DFT results

Calculations on Cs substituting for Ra in Ra2SrPtO6 (Fm-3m) (1 in 8) with r2SCAN yield a unit-cell parameter a of 8.665 Å, a mean dopant-site bond length (CN = 12) of 3.174 Å and a ΔV_atom/V_atom of 0.409 %.

Calculations on triclinic AgBaF5 (P-1) with AM05 yield a theoretical band gap of 1.10 eV.

Calculations on tetragonal RuRb2Cl5Br (100) (I4mm) (3.5 Å film) with HSE06 yield a theoretical band gap of 1.88 eV.

With HSE06, we obtain for the (100) surface of PdAuAg4 (C2/m) (17.0 Å film) a theoretical band gap of 0.00 eV.

Calculations on Nb substituting for Ge in thortveitite-type Sc2Ge2O7 (C2/m) (1 in 6) with r2SCAN yield a theoretical maximum bandgap in the neighbourhood of the Fermi energy of 4.052 eV and a theoretical energy gap between occupied and unoccupied states of 0.706 eV.

Calculations on the Li_{Pd} defect (site 3 of 6) in trigonal PdCo (P3m1) (16.7% Li) with PBEsol yield an electronic DOS in a window of about ±0.4 eV centered on the Fermi energy of 0.950 states/eV per atom, a spin polarization near the Fermi level of -53.23 %, a total spin magnetic moment of the cell of 11.57 μ_B and a maximum local spin moment of 1.855 μ_B.

With HSE12, we obtain for hexagonal Co3Ti7 (P6_3mc) an electronic DOS in a window of about ±0.4 eV centered on the Fermi energy of 0.732 states/eV per atom.

With optB88-vdW, we obtain for the Mo_{Nb} (q = 0) defect (site 2 of 2) in orthorhombic MoNb2TaS8 (Pmm2) (24-atom cell) an electronic DOS in a window of about ±0.4 eV centered on the Fermi energy of 0.564 states/eV per atom.

Calculations on the Ge_{In} defect (site 2 of 6) in trigonal In2NP (P3m1) (1 in 18) with r2SCAN yield a unit-cell parameter a of 3.839 Å, a lattice parameter c of 18.97 Å, an average distance from the dopant site to its nearest neighbor of 1.885 Å and a ΔV_atom/V_atom of -0.813 %.

Calculations on a neutral Hf vacancy (site 3 of 3) in Hf3NbAl2C2 (P3m1) (32-atom cell) with r2SCAN yield a mean radial displacement of the defect's first coordination shell (positive outward) of 0.100 Å and a largest displacement magnitude among host-lattice atoms of 0.106 Å.

With M11-L, we obtain for the H_{i} (q = 0) defect in trigonal HgRbCsF6 (P3m1) (27-atom cell) (remark: doubtful: the cells may differ in a second way, such as a distortion that only some of them made, so their differences needn't come from the stated change) an electronic DOS in a window of about ±0.4 eV centered on the Fermi energy of 0.408 states/eV per atom.

Calculations on tetragonal Ni2PtCo2 (110) (I4/mmm) (5.5 Å film) with r2SCAN yield a mean nearest-neighbour distance of 2.430 Å, a film thickness (nucleus to nucleus) of 3.885 Å and a shortest interatomic distance of 2.387 Å.